Computed values

[HSE06 with spin-orbit coupling where it matters, at 300 K] ilmenite-type SnTiO3 (R-3, rhombohedral), carriers: holes: HSE06 density-of-states hole mass mdh = 0.43 m₀
[HSE06 with spin-orbit coupling where it matters, at 300 K] monoclinic Al2GaP3 (Cc, monoclinic): HSE06 density-of-states hole mass mdh = 1.25 m₀
[HSE06 with spin-orbit coupling where it matters, at 300 K] MgCd2Se2S (Cmc21): HSE06 density-of-states hole mass mdh = 1.21 m₀
[HSE06 with spin-orbit coupling where it matters, at 300 K] Tl2ZnGeTe4 (I-42m): HSE06 density-of-states hole mass mdh = 1.15 m₀
[HSE06 with spin-orbit coupling where it matters, at 300 K] monoclinic AlIn2P3 (Cc, monoclinic), carriers: holes: HSE06 density-of-states hole mass mdh = 0.88 m₀
[HSE06 with spin-orbit coupling where it matters, at 300 K] monoclinic Ba2SiTe4 (P21/m, monoclinic): HSE06 density-of-states hole mass mdh = 0.60 m₀
[HSE06 with spin-orbit coupling where it matters, at 300 K] CuGeAsSe (Pca21), carriers: holes: HSE06 density-of-states hole mass mdh = 0.41 m₀
[HSE06 with spin-orbit coupling where it matters, at 300 K] tetragonal In2ZnGeN4 (I-42m, tetragonal): HSE06 density-of-states hole mass mdh = 1.63 m₀
[HSE06 with spin-orbit coupling where it matters, at 300 K] CuCdAlTe3 (Cm): HSE06 density-of-states hole mass mdh = 0.46 m₀
[HSE06 with spin-orbit coupling where it matters, at 300 K] sphalerite-type CdTe: HSE06 density-of-states hole mass mdh = 0.79 m₀